According to GAM, Cu4ZnHgGe2S2Se6 (Cm) has a formation energy of -0.21 eV per atom.
According to HSE06, TaAuF6 (P42/mcm) has a formation energy of -2.63 eV per atom.